* tetragonal SrMg₂Sn₂ in I4/mmm, +1.2% uniaxial strain along [110]: r2SCAN meta-GGA lattice constant a 4.785 Å, unit-cell parameter c 12.36 Å, mass density 4.386 g cm⁻³, average distance from each atom to its closest neighbor 3.045 Å, minimum first-shell coordination distance d_min of Sr 3.651 Å, longest center-to-vertex distance in the Sr coordination polyhedron 3.908 Å
* trigonal barium zincate (BaZnO₂) in P3₁21: HSE06 hybrid DFT lattice constant a 5.887 Å, unit-cell parameter c 6.727 Å, mass density 5.791 g cm⁻³, average distance from each atom to its closest neighbor 2.110 Å, minimum first-shell coordination distance d_min of Zn 1.930 Å, longest center-to-vertex distance in the Zn coordination polyhedron 2.027 Å; vs observed: a = 5.927 Å (hexagonal, distorted low-quartz type)
* tetragonal Ba₂InO₃F in P4/nmm, +2% biaxial strain in the (001) plane: r2SCAN meta-GGA lattice constant a 4.261 Å, unit-cell parameter c 13.67 Å, mass density 6.109 g cm⁻³, average distance from each atom to its closest neighbor 2.328 Å, minimum first-shell coordination distance d_min of F 2.565 Å, longest center-to-vertex distance in the F coordination polyhedron 3.097 Å
* orthorhombic InGaO₃ in Cmc2₁, -0.75% uniaxial strain along [100]: r2SCAN+D3(BJ) lattice constant a 3.235 Å, unit-cell edge length b 14.79 Å, unit-cell parameter c 5.150 Å, mass density 6.268 g cm⁻³, average distance from each atom to its closest neighbor 1.908 Å, minimum first-shell coordination distance d_min of Ga 1.804 Å